First-principles data

HSE06 predicts that C4H7N8NaO3 (P-1) has an optical permittivity ε_opt of 2.61, a refractive index n of 1.61, a Δn of 0.309, a below-gap reflectance of 0.055 and an electronic polarisability of 17.9 Å³ per formula unit. HSE06 predicts that K₃PdH₅ (#127) has an optical permittivity ε_opt of 2.94, a refractive index n of 1.71, a Δn of 0.046, a below-gap reflectance of 0.069 and an electronic polarisability of 14.6 Å³ per formula unit.